Simulation summary

According to SevenNet-0 (machine-learned potential), HfTiWPd (P4mm) has a second-order elastic constant C44 of 21.84 GPa, a Poisson's ratio from the Hill-averaged bulk and shear moduli of 0.447, a speed of sound (longitudinal, polycrystalline) of 3.940 km s⁻¹, a v_t (polycrystal) of 1.224 km s⁻¹ and a Θ_D (elastic) of 160.4 K. According to DFT-PBEsol, BaSiF6 (Fm-3m) has a m_e* of 0.61 m₀. According to MACE-MPA-0 (machine-learned potential), Ir₄In₄AlB (C2/m, #12) (remark: doubtful: the cell and its end members may not have kept one structure) has a ΔH_mix relative to Ir₂In₂B (Immm) and Ir₂In₂Al (Immm) of -20.07 meV/atom. According to DFT-PBEsol, HfCoP (P6̄2m, #189) (remark: doubtful) has a phonon-limited in-plane resistivity ρ_ab at room temperature of 115.7 μΩ cm, a 300 K lattice-scattering resistivity along c of 113.9 μΩ cm, an electron-phonon coupling parameter of 0.330 and an electron mean free path at room temperature of 2.714 nm. At the TM level, MgPdAu6 (I4/mmm) shows a formation energy per atom of -0.2 eV per atom. According to DFT-PBEsol, Sr3W2O9 (R-3m) has a computed energy band gap of 2.5 eV. At the HSE06+BSE level, LaLuNb2O8 (I-4) (remark: doubtful) shows a binding energy E_b of the lowest-energy direct exciton of 0.880 eV, a first bright exciton energy E_X of 5.047 eV and a refractive index at 589 nm including excitonic effects of 2.195. According to DFT-PBEsol, InGaAlVAs4 (Pm) (+2.4% uniaxial strain along [100]) has a net magnetization of 0.2 Bohr magnetons per atom. At the DFT-r2SCAN level, Ca₃MoO₆ (C2/m, #12) shows a m_e* of 1.24 m₀. At the DFT-r2SCAN level, Al4GaN5 (Immm) (-2.4% biaxial strain in the (001) plane) shows an energy relative to the unstrained structure of 22.04 meV/atom and an average in-plane stress (σ_xx + σ_yy)/2 (tensile > 0) of -18.08 GPa. According to DFT (LDA), 1T-platinum disulfide (biaxially strained by -3% in the (101̄0) plane) has a computed energy band gap of 0.0 eV. Experiment gives unstrained PtS2 (P-3m1) a band gap of 0.95 eV (layer-type structure). At the PBEsol+SOC level, TaMo (Fd3̄m, #227) shows a cell volume per atom of 16 Å³/atom. At the DFT (LDA) level, Cs₂Li₄Br₅Cl (I4̄2m, #121) (remark: doubtful) shows a directional harmonic mean hole mass ⟨1/m_h*⟩⁻¹ of 1.349 m₀. At the DFT (LDA) level, Sr₃Li₂Mg₂P₄ (P3̄m1, #164) shows a computed energy band gap of 1.0 eV. At the HSE03 level, ordered Ba₀.₇₅Sr₀.₂₅ (I4/mmm, #139) shows a computed energy band gap of 0.0 eV. According to r2SCAN+rVV10, MgMoSe₄ (C2/c, #15) (biaxially strained by +3% in the (010) plane) (remark: without LO-TO splitting) has a highest optical phonon frequency at Γ of 336 cm^-1.